Simulation summary

We ran GGA-PBE on FeB-type zirconium monogermanide (remark: doubtful) and found that its DOS within ~0.2 eV of EF is 0.231 states/eV per atom. When the CsCl-type HfCo(1 1 0) surface (6.7 Å film) is calculated with PET-OMat-S (machine-learned potential), the surface energy γ is 1.57 J m-2. We ran optB88-vdW on a Zr_Ta center in WC-type tantalum nitride (1 in 18) (remark: doubtful) and found that its DOS within ~0.4 eV of EF is 0.142 states/eV per atom. We ran GGA-PBE on the Al1 Co2 Si2(10-10) surface (space group P-3m1, no. 164) (10.2 Å film) and found that its electron work function is 4.72 eV.